[PBEsol on r2SCAN geometries] GaN(0001) at an Cl coverage of 3/4 relative to the outermost Ga atoms, one impact of a neutral 25 eV Ar atom, impinging along the normal 0.1 Å from the top atom (Cl), path 0.13 Å from Cl raised 2.1 Å above the top and 0.40 Å from Ga at the top, 0 K substrate, snapshot at maximum force on the projectile (remark: not checked against measurements; one trajectory, not a mean): potential energy (relative to the slab at rest and the projectile far away) = 12.57 eV
[RPBE on rescaled r2SCAN geometries] AuAl2 in Fm-3m, free-standing 0.69 nm thick (111) film, 6 atomic layers, both faces Al-terminated and cut 0.87 Å above the next Au layer: density of states at the Fermi level = 0.633 states/(eV atom)
[TASK] a Si vacancy near the interface of SiO2 on Si0.75Ge0.25(110) strained to Si, 6.5 Å into the Si0.75Ge0.25 from interface 2, at a site bonded to 2 Ge + 2 Si (remark: one site in one model; one charge is only metastable; a nearby site is lower; a lower state of another sort isn't counted; the same calculation in HSE06 missed its lab check): transition level above valence band of Si0.75Ge0.25 (-1/-2) = 0.88 eV
[ωB97M-V/SMD//B3LYP-D4 with 12 explicit outer waters plus a DLPNO-CCSD(T) correction found without them] reduction of aqueous [GeF₂(OH)₂(H₂O)₂] by 2 electrons and 2 H⁺ to give [GeF₂(H₂O)] and 3 H₂O (remark: the method's mean absolute error on like measurements is 0.08 V): standard reduction potential vs SHE = -0.02 V
[HSE06 + transition-state theory with r2SCAN prefactors] amorphous gallium zinc oxide (Ga:Zn = 2:1 in atomic ratio) with interstitial hydrogen, 168-atom cell, configuration 8 (remark: a learned potential made the glass; the activation energy is too high, to judge by measurements): log10 of the defect's diffusivity in cm²/s (charge +1, at 300 °C) = -12.0
[harmonic transition-state theory on optB88-vdW//rev-vdW-DF2] CHCHCCHC(ads) → CHCHCCC(ads) + H(ads) on CoSi₂(110) with mixed Co/Si termination (remark: the same calculation in rev-vdW-DF2 missed its lab check on barriers): log10 of the forward rate constant in s⁻¹ (200 °C) = 2.4, log10 of the forward rate constant in s⁻¹ (300 °C) = 4.3, log10 of the forward rate constant in s⁻¹ (400 °C) = 5.6, log10 of the backward rate constant in s⁻¹ (300 °C, per site at unit coverages) = 7.8
[ωB97M-V/C-PCM//B3LYP-D4] the aqueous cleavage of the Si-Cl bond of Si(SiH3)3-Cl (a cluster model of silicon after a halogen's etch) by water, 1 further explicit water, in pure water, direct path with no adduct (remark: this method missed its lab check): Gibbs energy of the reactant complex relative to the separated reactants (25 °C) = 18.8 kJ/mol, Gibbs energy of the product complex relative to the separated reactants (25 °C) = 30.9 kJ/mol
[transition-state theory on r2SCAN+rVV10] α-cristobalite SiO2(101) with 4.9 single silanols per nm², reaction O-InEt2* + H2O → O-InEt(OH)* + C2H6 (co-reactant's ligand exchange; following O-H* + InEt3 → O-InEt2* + C2H6; the grafted In is bonded to one O and one OH of the surface), 1.63 nm² cell (remark: this method missed its lab check on barriers): log10 of the rate of crossing the barrier in s⁻¹ (from the gas at 1 Torr, per free site, 100 °C) = -0.9, log10 of the rate of crossing the barrier in s⁻¹ (from the gas at 1 Torr, per free site, 200 °C) = -0.3, log10 of the rate of crossing the barrier in s⁻¹ (from the gas at 1 Torr, per free site, 300 °C) = 0.1, log10 of the rate of crossing the barrier in s⁻¹ (from the gas at 1 Torr, per free site, 400 °C) = 0.4, log10 of the rate constant of crossing the barrier in s⁻¹ (from the adsorbed state, 100 °C) = -0.6, log10 of the rate constant of crossing the barrier in s⁻¹ (from the adsorbed state, 200 °C) = 2.1
[harmonic transition-state theory on r2SCAN+rVV10//rev-vdW-DF2] reaction NiCp(NO)* → Ni(Cp)* + NO* on Ni/Si-terminated NiSi(111) precovered with 4.3 I per nm², surface cell area 1.16 nm² (remark: the same calculation in rev-vdW-DF2 missed its lab check on clean surfaces' barriers; the layer rearranges into a higher form than its reference, and a lower one may exist; a lower path, on which other bonds change too, may exist; may be too fast, as any rise to the separated fragments isn't counted): log10 of the forward rate constant in s⁻¹ (200 °C) = 6.7, log10 of the forward rate constant in s⁻¹ (300 °C) = 7.7, log10 of the forward rate constant in s⁻¹ (400 °C) = 8.4, log10 of the reaction probability per collision from the gas (300 °C, if the layer doesn't block it) = 0.0
[LAK on r2SCAN+rVV10 geometries] N-doped 2H-WS₂ (P63/mmc) with 1% of S sites substituted (3.7×10²⁰ cm⁻³), layered bulk, neutral dopants in a periodic supercell, undoped r2SCAN+rVV10 lattice parameters, without SOC (remark: the same calculation in HSE06 missed its lab check; the mass is rough, as the band is strongly mixed): optical effective mass of the holes = 0.824 m_e, unscreened plasma energy = 0.785 eV
[r2SCAN+rVV10] (001) surface of SnF₄, reaction Sn* + 4 F* + 4 CH3SH(g) → Sn vacancy + Sn(SCH3)4(g) + 4 HF(g) at a top Sn atom (originally bonded to 6 F), 1.65 nm² surface cell (remark: this method missed its lab check on which materials etch): overall reaction energy per atom removed = 4.00 eV
[DD-RSH-CAM] tetragonal Zn₂SnO₄ in No. 91, Re-on-Sn substitution: distance from the Re atom to its nearest neighbour, O (charge +3) = 1.75 Å, displacement of the Re atom from the lattice site (charge +3) = 0.10 Å, distance from the Re atom to its nearest neighbour, O (charge +2) = 1.76 Å, displacement of the Re atom from the lattice site (charge +2) = 0.06 Å, distance from the Re atom to its nearest neighbour, O (charge +1) = 1.89 Å, displacement of the Re atom from the lattice site (charge +1) = 0.01 Å
[HSE06 ΔSCF] amorphous Al2O3 on amorphous InGaZnO4, O atom (bonded to 3 Ga at 1.88 to 1.98 Å; 2.3 Å from the defect's centre; 4.1 Å into the amorphous InGaZnO4 from the interface) at N on O's site with added H (charge +5; spin moment 1 μB; 3.7 Å into the amorphous InGaZnO4 from the interface) in a stack (remark: atoms' shifts narrowly missed their lab check; one small model of the interface; the mean of any spin-split line; includes a wider rearrangement of the stack; an unsure alignment; atoms move off their sites): core-level O 1s binding-energy shift (relative to the same atom without the defect) = 1.22 eV
[DFT (r2SCAN)] O vacancy with added S near the amorphous Al₂O₃/amorphous In₃GaZn₂O₈ interface, 0.4 angstroms inside the Al₂O₃ (amorphous) from interface 1 (remark: one site in one model; one charge is only metastable; the passivant doesn't stay bonded at the defect; its depth differs with its charge; the same calculation in HSE06 missed its lab check): transition level above valence band of amorphous In3GaZn2O8 (+4/+3) = 1.47 eV
[r2SCAN+rVV10] amorphous InGaZnO₄ surface carrying 6.9 × 10¹⁴ OH/cm², band of the O-H stretch of hydrogen-bonded OH bonded to Ga and In (the higher in wavenumber of 2 such; one mode per cell) at the reacting site before the step O-H* + O-WF5* → (O)2WF4* + HF (earlier: WF6 binds at O-H and loses F as HF), cell area 1.2 nm² (remark: such values missed their lab check in r2SCAN+rVV10; one small patch, and a learned potential made the glass; rough for a hydrogen-bonded group): anharmonic wavenumber (Morse estimate) = 3437 cm-1
[harmonic transition-state theory on RPBE//rev-vdW-DF2] POF₃* → PF₃* + O* on Pt(111) (remark: the barrier may be too low, as DFT didn't follow the whole path): log10 of the backward rate constant in s⁻¹ (300 °C, per site at unit coverages) = 6.4, log10 of the reaction probability per collision from the gas (300 °C) = -16.3
[DFT (r2SCAN)] amorphous tin zinc oxide (Sn:Zn = 2:1 in atomic ratio) with interstitial hydrogen, q = -1, hydroxyl with O–Zn = 1.98 Å and O–Sn = 2.05 Å, next O at 1.77 Å from H (remark: a learned potential made the glass; this method's wavenumbers just missed their lab check): harmonic O-H stretch wavenumber = 3191 cm-1, O-H bond length = 0.994 Å, Bader charge of H = 0.63 e
[HSE06-D3(BJ)//r2SCAN+rVV10] clean amorphous Al₂O₃ surface, ligand transfer O* + NbCl5 → O-NbCl4* + Cl*, which hands Cl to a top Al atom (originally bonded to 3 O), 1.11 nm² surface cell (remark: not checked against measurements; a higher saddle may lie on the way; one patch of a glass that a learned potential made): transition-state energy (relative to the separated reactants) = -2.19 eV, reverse barrier = 0.35 eV
[ωB97M-V/SMD//B3LYP-D4] Si-Si bond scission by HF(aq) in Si(OH)₃-Si(GeH₃)₃ (a molecular model of SiGe), explicit solvation by 3 further H2O, 1 mol dm⁻³ etchant, by an associative mechanism (remark: this method missed its lab check): electronic energy of the product complex relative to the separated reactants = -161.0 kJ/mol
[r2SCAN+rVV10] hydroxylated monoclinic HfO2(-111), with 2.3 terminal OH and 2.3 bridging OH per nm², loss peak (mostly the O-H stretch of hydrogen-bonded OH bonded to two Hf) in the infrared difference spectrum (after less before, reacting groups only, field normal to the surface, 20 cm-1 line width) of the step O-H* + AlEt3 → O-AlEt2* + C2H6, 1.3 nm² cell (remark: such values missed their lab check in r2SCAN+rVV10; the product may have lower forms): harmonic wavenumber = 3115 cm-1
[LAK on r2SCAN geometries] a-Ga-Zn-O (cation ratio Ga:Zn = 1:5), O atom (bonded to 1 Ga and 2 Zn; 2.70 Å from the defect) at an O vacancy with one H 2.3 Å away (charge -1; as H on metal; the missing O was bonded to 1 Ga and 3 Zn; the metals nearest to the vacant site are Zn at 1.3 Å, Ga at 1.5 Å, Zn at 2.0 Å, Zn at 2.4 Å and Zn at 3.5 Å) (remark: such values missed their lab check; a learned potential made the glass; metals trap two of the electrons, and in HSE06 such forms are almost never as stable as charge +1): quadrupole coupling C_Q of ¹⁷O = 4.82 MHz
[ωB97X-D3(BJ)] the gas-phase ligand exchange InF3 + SiCl(CH3)3 → InClF2 + SiF(CH3)3: activation entropy at 298 K and 1 bar (from separated reactants, singlet path) = -163.2 J/(mol K), zero-point contribution to the activation enthalpy (from separated reactants, singlet path) = 3.7 kJ/mol
[transition-state theory on HSE06-D3(BJ)//r2SCAN+rVV10] β-Si₃N₄(0001) surface with 6.0 NH₂/nm² and 6.0 NH/nm², reaction N-SiH2(NMe2)* + NH3 → N-SiH2(NH2)* + HNMe2 (co-reactant's ligand exchange; following N-H* + SiH2(NMe2)2 → N-SiH2(NMe2)* + HNMe2; the grafted Si is bonded to one NH of the surface), 1.50 nm² supercell (remark: r2SCAN+rVV10 missed its lab check on barriers): log10 of the rate of crossing the barrier in s⁻¹ (from the gas at 1 Torr, per free site, 100 °C) = -13.2, log10 of the rate of crossing the barrier in s⁻¹ (from the gas at 1 Torr, per free site, 200 °C) = -10.0, log10 of the rate of crossing the barrier in s⁻¹ (from the gas at 1 Torr, per free site, 300 °C) = -7.8, log10 of the rate of crossing the barrier in s⁻¹ (from the gas at 1 Torr, per free site, 400 °C) = -6.3, log10 of the rate constant of crossing the barrier in s⁻¹ (from the adsorbed state, 100 °C) = -8.7, log10 of the rate constant of crossing the barrier in s⁻¹ (from the adsorbed state, 200 °C) = -4.8
[r2SCAN+rVV10] anatase TiO₂(001) hydroxylated to 4.7 terminal OH groups/nm², surface Ti atom (bonded to 5 O, and to Cl of the adsorbate; 1.6 Å below the adsorbate-free surface's top heavy atom; one of 3 alike) beside intact adsorbed HfCl4, adsorbed at a surface density of 0.78 × 10¹⁴ per cm² (remark: the real surface's full reconstruction is left out): shortest bond length Ti-O = 1.85 Å, longest bond length Ti-O = 1.97 Å, bond length Ti-Cl (to the adsorbate) = 2.65 Å